| compound | symmetry | case | method | remark | result |
|---|---|---|---|---|---|
| HfTiGe2O8 | I-4 | at 2 GPa | GGA-PBEsol | without LO-TO splitting | highest Γ-point phonon frequency 785 cm-1 |
| YRhAuCu | Pmmm | using the YRhAuAg cell parameters | HSE06 | - | calculated band gap Eg 0.0 eV |
| Ta2V5 | I4/mmm | - | HSE06 | - | calculated band gap Eg 0.0 eV |
| Zr2N2O | I4/mmm | - | HSE06 | - | calculated Eg^dir 3.039 eV |
| HfZrS3Te | P3m1 | under biaxial strain of +1.5% in the (0001) plane | HSE06+D3(BJ) | - | mean atomic volume 23 Å^3/atom |
| Sn5PbSi4Ge2 | P1 | - | r²SCAN | - | volumetric mass density 5.241 g/cc; mean nearest-neighbour distance 2.519 Å; cell parameter a 7.405 Å; lattice constant b 7.409 Å; length of lattice vector c 7.459 Å; average distance between Sn and its 4 nearest neighbours 2.702 Å |
| Rb2CdZn2O4 | C2/m | - | DD-RSH-CAM | - | calculated band gap Eg 4.0 eV |
| HgZn3S2Te2 | R3m | - | r2SCAN+SOC | doubtful: it includes the strain energy of another functional's geometry | E_f -0.6 eV/atom |
| Hf2TaMo3 | Cmm2 | - | r²SCAN | - | electron-phonon resistivity at 300 K 28 μΩ-cm |
| Ti2NiGa | P4/mmm | - | MACE-MPA-0 (machine-learned potential) | - | bulk modulus B0 130 GPa |
| Hg2Mg2Se3Te | P-4m2 | - | PET-OMat-S (machine-learned potential) | - | bulk modulus B0 41 GPa |
| K2Y2SeS3 | Cm | - | GGA-PBEsol | doubtful: it relaxed to a cell whose proportions differ from the given one's by over 8% | mean electronic dielectric constant ε∞ 5.101; isotropically averaged refractive index n(λ → ∞) 2.258 |
| TaWTi2S8 | P3m1 | - | rVV10 | - | E_f -1.1 eV/atom |
| In2Hf2O7 | C2/m | - | r²SCAN | - | E_f -2.8 eV/atom |
| AsH | Cm | - | rev-vdW-DF2 | doubtful | mean atomic volume 16 Å^3/atom |
| W2TaB2 | P4/mbm | - | LDA | - | near-Fermi-level density of states (DOS, window half-width ≈ 0.2 eV) 0.483 states/eV per atom |
| La2IrTe | R-3m | - | PET-OMat-S (machine-learned potential) | - | bulk modulus B0 61 GPa |
| SrCaTi2SnO8 | Cm | - | HSE06 | - | cell parameter a 11.52 Å; lattice constant b 6.125 Å; length of lattice vector c 5.273 Å; volumetric mass density 4.495 g/cc; mean nearest-neighbour distance 2.014 Å; angle between the a and c axes of the conventional cell 111.0 degrees |
| Ga2BiSbSe4Te2 | Cm | - | rVV10 | - | E_f -0.3 eV/atom |
| hexagonal Laves phase Be2Mo | - | - | PBEsol+DMFT | - | calculated band gap Eg 0.0 eV |
| LiScIrAs | F-43m | - | r²SCAN | - | mean atomic volume 15 Å^3/atom |
| VCdI4 | C2/m | - | vdW-DF2 | - | mean atomic volume 38 Å^3/atom |
| CeSnO4 | P4/mmm | 1 + 1 superlattice | HSE06 | - | mean atomic volume 12 Å^3/atom |
| Ba3CaSe4 | Pm-3m | - | HSE06 | - | calculated band gap Eg 2.9 eV |